First-principles data

LDA gives orthorhombic WSn2 [Fddd] (remark: doubtful: it includes the strain energy of another functional's geometry) an E_form of 0.14 eV/atom. r2SCAN gives trigonal In3AlN2As2 [P3m1] an E_form of -0.06 eV/atom. r2SCAN predicts that Zr3B4 [Immm] has an E_form of -0.88 eV/atom. vdW-DF-cx gives tetragonal Nb2Ir3Zn [P4/mmm] (remark: doubtful: it includes the strain energy of another functional's geometry) an E_form of -0.48 eV/atom.